Computed values

HCHO(ads) → CH$_2$(ads) + O(ads) on Ru(0001) at a C$_2$H$_5$ precoverage of 5.9 nm⁻², periodic surface cell of 1.02 square nanometres by RPBE//rev-vdW-DF2 (remark: the layer rearranges into a higher form than its reference, and a lower one may exist) → reverse activation barrier from the separately adsorbed products 1.95 eV
reaction H2O* + O* → 2 OH* on Ru/Si-terminated CsCl-type RuSi(110) precovered with 14.4 Si per nm², periodic surface cell of 0.97 square nanometres by optB88-vdW//rev-vdW-DF2 (remark: the same calculation in rev-vdW-DF2 missed its lab check on clean surfaces' barriers; the surface itself rearranges; an adsorbed state may be short-lived) → reverse activation barrier from the separately adsorbed products 0.54 eV
decomposition of surface-bound Si$_2$H$_6$ to surface-bound SiH$_3$SiH$_2$ and H on Mo(321) with 5.4 coadsorbed Si atoms per nm², periodic surface cell of 1.11 square nanometres by RPBE//rev-vdW-DF2 (remark: a bond is so stretched that an adsorbate may be little more than its pieces) → reverse activation barrier from the separately adsorbed products 0.86 eV